Simulation summary

We ran r2SCAN+rVV10 on sodium silver neptunium bromide (NaAgNpBr6) (space group P-31c, No. 163) and found that its Js is 0.13 T. When chromium indium gallium carbide (Cr4InGaC2) (space group P-6m2, No. 187) is calculated with r2SCAN, the Js is 0.049 T and the spin polarisation P(EF) is 33 %.